Task: estimate the DFT (LDA) result for InMn2AlSn2 [P4mm, tetragonal] (opposite spins on successive (110) layers).
Answer: calculated band gap 0.00 eV

Q: What does DFT-PBE give for Sr2ZrSnO6 [P4/m, tetragonal]?
A: The calculated band gap is 3.32 eV.